## MoSi2 in I4/mmm, Mo on Si's site
RPBE results
remark: it's magnetic in only some functionals
local magnetic moment of the Mo defect atom along the cell's: 0.53 μB